First-principles data

* ordered CdS$_{0.25}$Se$_{0.25}$Te$_{0.5}$ in Amm2, #38: Stillinger-Weber (force field) energy relative to the Pmm2 order 1.162 meV/atom
* CaHgAs in C2/m, monoclinic: PBEsol+D3 bulk modulus 66 GPa
* RbTiBr$_3$ in P6$_3$/mmc, hexagonal, -0.8% biaxial strain in the (11-20) plane: PET-OMat-S (machine-learned potential) volume 31.2 Å³ per atom
* KCO$_2$H in Cmcm, orthorhombic, -2% biaxial strain in the (100) plane: HSE06+BSE binding energy of the lowest direct exciton 3.717 eV, energy of the lowest bright exciton 5.278 eV
* Pd2Co13 in P-1: PET-OMat-S (machine-learned potential) bulk modulus 178 GPa
* ZrRuSi in Pnma, orthorhombic: PBEsol+DMFT calculated band gap 0.00 eV; vs experiment: ZrRuSi (Fe2P type, P-62m): band gap = 0 eV (a metal, no gap)
* Ga$_4$AlInN$_6$ in R3, rhombohedral: DFT-r2SCAN elastic constant C13 96.59 GPa, elastic constant C33 359.7 GPa, elastic constant C44 89.65 GPa, Poisson's ratio (Hill average) 0.267, Vickers hardness (empirical estimate) 15.63 GPa, longitudinal speed of sound in a polycrystal 7.439 km/s
* SbSe2 in C2/m, +3% biaxial strain in the (001) plane, other dimensions held: rev-vdW-DF2 energy relative to the unstrained cell 8.441 meV/atom, mean in-plane stress, positive in tension 1.517 GPa
* Fe$_3$Si$_2$ in R$\bar{3}$m, rhombohedral, -2.25% biaxial strain in the (0001) plane, other dimensions held: DFT-r2SCAN (remark: doubtful) energy relative to the unstrained cell 20.25 meV/atom, mean in-plane stress, positive in tension -11.30 GPa
* ScAlO$_3$ in P2$_1$/m, monoclinic: GAM (remark: without LO-TO splitting) highest zone-center phonon 772 cm⁻¹
* WMoS$_3$Se, sheet, +2% uniaxial strain in its plane, at right angles to a shortest lattice vector: WC calculated smallest direct gap 1.599 eV
* LiTaI$_6$ in C2/m, monoclinic: MGGAC (remark: doubtful) electron effective mass 1.13 electron masses
* TaVSe$_5$ in P$\bar{1}$, triclinic: DFT-PBEsol density of states within about 0.4 eV of the Fermi level 0.577 states/eV per atom
* FeCo$_3$Au$_3$ in Cm, monoclinic: EAM (force field) volume 13.6 Å³ per atom
* CuNb$_2$Sb$_3$ in P$\bar{4}$m2, tetragonal: MACE-MPA-0 (machine-learned potential) volume 20.0 Å³ per atom
* Sn$_2$GeSiO$_8$ in I$\bar{4}$, tetragonal: rigid-ion Morse (force field) (remark: without LO-TO splitting) highest zone-center phonon 884 cm⁻¹
* In$_5$GaSb$_6$ in P3m1, trigonal: DFT (LDA) (remark: doubtful: it includes the strain energy of another functional's geometry) formation energy -0.06 eV per atom
* Al$_2$SiO in I$\bar{4}$2d, tetragonal: DFT (LDA) (remark: doubtful: it includes the strain energy of another functional's geometry) formation energy -1.03 eV per atom
* AlHfTaO$_6$ in P4$_2$nm, tetragonal: evGW@r2SCAN calculated smallest direct gap 5.196 eV
* C$_5$F$_2$BrI$_2$N in P2$_1$/c, monoclinic, on the lattice of C5H2BrI2N: DFT (LDA) calculated smallest direct gap 2.579 eV
* Pb$_5$CdS$_3$Te$_3$ in P3m1, trigonal: r2SCANh onset of strong absorption (10 per μm) 1.771 eV, reflectance at 589 nm 49.23 %, refractive index at 589 nm 5.439, extinction coefficient at 589 nm 1.179, refractive index at 193 nm 1.148, extinction coefficient at 193 nm 1.568
* HfW$_4$Si$_3$C$_8$ in P3m1, trigonal, +1.5% biaxial strain in the (0001) plane: SevenNet-0 (machine-learned potential) (remark: doubtful: it relaxed to a cell whose proportions differ from the given one's by over 8%) energy relative to the unstrained cell -9.668 meV/atom, mean in-plane stress, positive in tension -15.03 GPa
* AuSn$_4$ in I4$_1$/a, tetragonal: DFT (LDA) density of states within about 0.2 eV of the Fermi level 0.497 states/eV per atom
* NaLiRu$_2$Se$_6$ in C2, monoclinic: revTPSS density of states within about 0.2 eV of the Fermi level 0.253 states/eV per atom
* Ir$_8$Te$_5$S$_7$ in P1, triclinic, -2.4% biaxial strain in the (001) plane: DFT-r2SCAN median energy of the optical transitions 2.478 eV, energy relative to the unstrained cell 23.15 meV/atom, mean in-plane stress, positive in tension -8.390 GPa
* MnAu2Sn in Fm-3m: HSE12s calculated band gap 0.00 eV
* BaCo$_2$Si in P6$_3$/mmc, hexagonal, -1.2% biaxial strain in the (0001) plane: DFT-PBEsol (remark: doubtful) lattice constant c 11.08 Å
* Ca$_3$OTe$_2$ in P$\bar{3}$m1, trigonal: DFT-PBEsol electron effective mass 0.38 electron masses
* CuBSSe in Cc, at 4 GPa: DFT-PBEsol calculated band gap 1.21 eV
* BaHfSe$_3$ in Amm2, orthorhombic: DFT-PBEsol extinction coefficient at 193 nm 1.999
* Ba$_2$Al$_3$InO$_8$ in P3, trigonal: DFT-HSE06 calculated smallest direct gap 4.708 eV
* MgY$_2$Ni$_9$ in R3m, rhombohedral, -1.5% biaxial strain in the (10-10) plane: SevenNet-0 (machine-learned potential) energy relative to the unstrained cell 4.237 meV/atom, mean in-plane stress, positive in tension -3.300 GPa